First-principles data

When ScIrAl₅ [P4/mmm, #123] is calculated with DFT-r2SCAN, the elastic constant (C11) is 237 GPa, the elastic constant (C12) is 35.9 GPa, the elastic constant (C13) is 68.5 GPa, the elastic constant (C33) is 208 GPa, the elastic constant (C44) is 80.1 GPa and the elastic constant (C66) is 50.3 GPa.